Calculated properties

Calculations on a single Ru adatom on N-covered Cu(100) (θ_N = 0.25 ML) with RPBE (remark: not checked against measurements; the added element's arrangement is assumed) yield a lowest hopping diffusion barrier of 0.841 eV.